[PBEsol] Ir3Re in #194: computed band-gap energy = 0.00 eV
[B1WC] PbMg3SrN4 in #1, ordered Cm structure with 36% unlike-atom pairs (remark: doubtful: a label or description may not fit the structure that was computed): computed band-gap energy = 1.47 eV